First-principles data

1. adsorbed-state dissociation Al(CH₃CH(CH₂)CH₃)Cl₂* → AlCl₂* + CH₃CH(CH₂)CH₃* on IrAl(110) terminated by both Al and Ir: rev-vdW-DF2 (remark: an earlier saddle may be higher) TS Al···C distance (bond cleavage) 2.95 Å, rigid-slab imaginary frequency at the first-order saddle point, given as a positive number 22 1/cm, Q_ads^TS (Bader, net) 0.36 e, zero-point energy correction to the forward activation energy -0.04 eV
2. silicon, pair made of arsenic on a lattice site and the nitrogen interstitial (As_Si–Nᵢ), charge +1, spin 1/2, about C1 symmetry, nucleus: Si with 1 N at 1.74 Å, 2 Si at 2.33 to 2.46 Å and 1 As at 2.40 Å, 2.98 Å from the atom with the most spin: PBEsol on HSE06 geometries (remark: this charge is never the stable one) ∫(ρ↑ − ρ↓) dV over the atom's Voronoi cell 0.018 electrons
3. Si₂Cl₆(ads) on β-Si₃N₄(0001), surface termination 6.0 OH/nm² + 6.0 NH/nm², molecular adsorption, coverage 0.67 nm⁻²: r2SCAN+rVV10 (remark: partly dissociated, with a bond stretched by over 18%; the surface is metastable, as it has a lower form; a bond of the surface opens) shortest Si-O bond length between adsorbate and surface 1.65 Å, shortest O-H···Cl hydrogen bond length, from surface H to acceptor Cl 2.06 Å, largest change in Si-Cl bond length on adsorption 0.435 Å, largest change in Si-Si bond length on adsorption 0.036 Å
4. BOC(CF3)(CHC(CF3)(O)) adsorbed on Rh(211): rev-vdW-DF2 (remark: this method missed its lab check) formation energy, gas references BH₃, H₂O, CH₄, HF and H₂ 5.28 eV
5. low-cristobalite SiO₂(101) with 4.9 single silanol groups per square nanometre, reaction O-ZrCl3* + H2O + H2O → O-ZrCl2(OH)* + HCl + H2O (co-reactant's ligand exchange; following O-H* + ZrCl4 → O-ZrCl3* + HCl; the grafted Zr is bonded to one O and one OH of the surface), 1.63 nm² slab cell: transition-state theory on RPBE//r2SCAN+rVV10 (remark: r2SCAN+rVV10 missed its lab check on barriers; the products lie above the transition state) log10 of the rate constant in s⁻¹ from the adsorbed state at 100 °C 3.3, log10 of the rate constant in s⁻¹ from the adsorbed state at 200 °C 5.6, log10 of the rate constant in s⁻¹ from the adsorbed state at 300 °C 7.0, log10 of the rate constant in s⁻¹ from the adsorbed state at 400 °C 8.1
6. oxygen vacancy near the Al₂O₃/Si(001) interface, Al₂O₃ on the top face of Si(001), site bonded to 2 Al plus 1 Si in the amorphous Al₂O₃, 1.4 Å from interface 1: HISS (remark: one site in one model; shallow levels aren't counted; a nearby site is lower; a lower state of another sort isn't counted; a lower structure may be missing) charge state of lowest formation energy with E_F at the silicon valence band edge 2 e, stable charge q with the Fermi energy at the bottom of the Si conduction band 0.00 e
7. one Cr adatom on free-standing monolayer 1H-MoS₂ with three vacant S columns around one ring: HSE06+rVV10 on r2SCAN+rVV10 geometries (remark: the same calculation in r2SCAN+rVV10 missed its lab check) depth of the deepest binding site below the free-atom energy (positive if bound) 3.20 eV, energy at the penetration transition state, referenced to the free atom -1.35 eV, energy of the most strongly bound site measured from the adatom state on the pristine sheet -1.98 eV, energy change from an adatom on the pristine sheet to the transition state for crossing the sheet -0.14 eV
8. SiH₂F on Ni-terminated δ-Ni₂Si(100), indexed with b < a < c: rev-vdW-DF2 minimum adsorbate–surface Si–Ni distance 2.21 Å, d_min(Si_ads-Si_surf) 2.90 Å, minimum adsorbate–surface H–Ni distance 1.63 Å, F-Si bond length of the adsorbed species 1.61 Å, Si-H bond length of the adsorbed species 1.66 Å
9. gaseous Ru(O)H, name: hydridooxoruthenium: ωB97X-D3(BJ) distance between Ru and O 1.669 Å, distance between Ru and H 1.595 Å, H–Ru–O valence angle 105 degrees
10. elemental silver [Fm3̄m, cubic], substrate-free layer, 0.62 nm thick, parallel to the (100) plane, 3-layer slab: r²SCAN (remark: this method missed its lab check on elements' work functions) work function 4.27 eV
11. gaseous Pd(PMe3)2: PBE0-D3(BJ) molecular dipole 0.01 D, E(HOMO) -4.62 eV, calculated frontier orbital energy gap 4.43 eV, ZPVE 599.2 kJ mol⁻¹, standard-state entropy at 298 K 531 J/(mol K), harmonic IR peak position of the most intense band 955 1/cm
12. bare GaAs(110) slab, recoil ejection of As from the surface, topmost As, bonded to 3 Ga atoms of the slab, initial velocity along the outward normal, 1.35 nm² supercell, T = 0 K: PBEsol on r2SCAN geometries (remark: not checked against measurements) energy to remove a neutral As atom to infinity without relaxation 5.91 eV
13. gaseous InHCl, name: chlorohydridoindium: r2SCAN-D4//ωB97X-D3(BJ) (remark: not checked against measurements) vertical ionization potential 8.51 eV, IP_ad 7.50 eV, vertical electron affinity 1.59 eV, adiabatic electron affinity (EA_a) 2.08 eV, E(neutral) − E(anion) at the anion's equilibrium geometry 2.33 eV
14. wurtzite GaN with Sc on 16.7% of the cation sites, (0001) film at +3% biaxial strain, one quasi-random Ga40Sc8N48 cell: r2SCAN+rVV10 mean BEC of Ga perpendicular to c 2.71 e, mean transverse (Born) effective charge Z*_T of Ga for displacement and polarization along c 2.81 e, mean BEC of Sc perpendicular to c 2.96 e, mean transverse (Born) effective charge Z*_T of Sc for displacement and polarization along c 3.44 e, mean BEC of N perpendicular to c -2.75 e, mean transverse (Born) effective charge Z*_T of N for displacement and polarization along c -2.91 e
15. H-terminated 4H-SiC(0001) with bilayer steps, reaction Al(CH3)3(g) + H* → Al(CH3)2* + CH4(g) (exchange with a surface group; the two bonds swap partners) at a surface C atom at a step's edge, 2.62 nm² slab cell: RPBE//r2SCAN+rVV10 (remark: not checked against measurements) adsorption energy of the reactant before it reacts (negative values mean binding) 0.15 eV, energy of the separated products relative to the separated reactants 0.02 eV, reaction energy ΔE, separated reactants → adsorbed products (before desorption) 0.06 eV, energy needed to release the adsorbed product into the gas phase -0.04 eV
16. perovskite-type CaTiO₃ with 1 Mg on the Ti sublattice and 1 vacancy on the O sublattice per 8 formula units, zero-stress geometry in P1, lowest-energy atomic arrangement found, axes chosen so that a_pc ≤ b_pc ≤ c_pc: LDA (remark: the same calculation in PBEsol on the r2SCAN+rVV10 structure missed its lab check) optical relative permittivity parallel to a 5.64, bb component of the electronic dielectric tensor 5.68, high-frequency dielectric constant along c 5.65